DFT results

LaTh₂Ir₃Cd₃ intermetallic (Amm2) was studied in GGA-PBEsol, where its density of states within about 0.4 eV of the Fermi energy equals 0.652 states/eV per atom and its E_mix (ref. ThIrCd and LaIrCd, both P-62m) equals -10.35 meV per atom.